Computed values

compound; space group; method; hyperbolic bandwidth [eV]; mean interband ε″ (800–2500 nm)
Ti3FeCu2Al3; P-62m; r2SCAN; 0.00; 37